Computed values

Calculations on ScTi2Al5 in I4/mmm with DFT-r2SCAN yield a bulk elastic modulus of 104 GPa.
Calculations on tetragonal V₄CoRu₅ in P4/mmm with DFT-r2SCAN yield a real permittivity ε′ at 633 nm of 12 and an imaginary part of the dielectric constant at a wavelength of 633 nm of 39.
Calculations on rhombohedral KAc₂Cl₇ in R3̄m with r2SCAN+rVV10 yield a m*_DOS (electrons) of 3.1 m0, a conduction-band effective DOS at 300 K of 1.4e+20 cm^-3, a gap to the next-higher conduction band of 0.32 eV, a hole effective mass of 9.5 m0, a hole DOS effective mass of 16 m0 and a valence-band effective DOS at 300 K of 1.6e+21 cm^-3.
With DFT-r2SCAN, we obtain for Y4Ni11In20 in C2/m an enthalpy of formation of -0.4 eV atom⁻¹.
Calculations on monoclinic ZnNiF₅ in C2/c with r2SCAN+U yield a principal component of the electric field gradient at the zinc site of 4.34 ×10²¹ V/m², an asymmetry parameter of the electric field gradient at Zn of 0.03, a Zn quadrupolar coupling constant C_Q (absolute value) of 12.8 MHz, a highest-frequency Zn NQR line of 3.84 MHz, a principal component of the electric field gradient at the nickel site of -9.52 ×10²¹ V/m² and an asymmetry parameter of the electric field gradient at Ni of 0.15.
Calculations on orthorhombic La₃AuN in Pnma with r2SCAN+rVV10 yield a La–N nearest-neighbor distance of 2.58 Å and a La–Au nearest-neighbor distance of 3.06 Å.
With DFT-r2SCAN, we obtain for monoclinic NaLi₂PbF₈ in P2/m a CBM effective mass of 4.20 m0.
With DFT-HSE06, we obtain for Ag3Cl4F in Cc a highest Ag on-site moment magnitude within atom-centered spheres of 0.40 Bohr magnetons and a highest Cl on-site moment magnitude within atom-centered spheres of 0.15 Bohr magnetons.
Calculations on C4H4Br2CuN8O6 in P21/c with r2SCAN+rVV10 yield a principal component of the electric field gradient at the copper site of -13.8 ×10²¹ V/m², an asymmetry parameter of the electric field gradient at Cu of 0.14, a Cu quadrupolar coupling constant C_Q (absolute value) of 73.4 MHz, a highest-frequency Cu NQR line of 36.8 MHz, a principal component of the electric field gradient at the bromine site of -45.3 ×10²¹ V/m² and an asymmetry parameter of the electric field gradient at Br of 0.08.
Calculations on CaAg2CuF6 in P21/c with DFT-HSE06 yield a computed band gap of 4.0 eV.
With r2SCAN+rVV10, we obtain for monoclinic Cs₄BrClF₂ in P2/m a Cs–F nearest-neighbor distance of 3.01 Å, a Cs–Cl nearest-neighbor distance of 3.44 Å and a Cs–Br nearest-neighbor distance of 3.48 Å.
With r2SCAN+U shifted to the HSE06 gap, we obtain for orthorhombic copper(I) dichromate (Cu₂Cr₂O₇) in Fdd2 a computed absorption onset relative to the band gap of 0.18 eV, a photon energy at which the direct absorption coefficient reaches 10 μm⁻¹ of 2.24 eV, an α_dir(589 nm) of 0.00 per μm and a photovoltaic efficiency limit of a 0.5 μm film from direct optical transitions of 16.0 %.
With r2SCAN+rVV10, we obtain for K3Ga2Sb2 in Immm a density of states at the Fermi level of 0.26 per eV per atom.
With DFT-r2SCAN, we obtain for tetragonal Zr₂PtIn in P4/mmm a reflectance at 450 nm of 46 %, a reflectance at 550 nm of 47 %, a reflectance at 633 nm of 48 % and a reflectance at 650 nm of 48 %.
With GW (G0W0 from r2SCAN), we obtain for tetragonal GaAlSb₂ in P4̄m2 a computed band gap of 1.3 eV.
Calculations on monoclinic Rb₆Te₂O₉ in C2/c with DFT-r2SCAN yield a C44 of 17.3 GPa, a C55 of 18.0 GPa, a C66 of 5.7 GPa, a C15 of 2.0 GPa, a C25 of 0.8 GPa and a C35 of 1.1 GPa.